{"compound": "gaseous SiHF", "system": "name: fluorosilylene", "method": "r²SCAN-D4//ωB97X-D3(BJ)", "AIE [eV]": 9.21}